Computed values

According to HISS, the NiAgIn2(010) surface (Imm2, No. 44) (slab thickness = 4.3 Å) (remark: doubtful: it includes the strain energy of another functional's geometry) has a surface energy per unit area of 0.91 J/m^2.
According to DFT-LDA, CrPt (P4/mmm, No. 123) has a net magnetic moment μ of 0.22 μB/atom.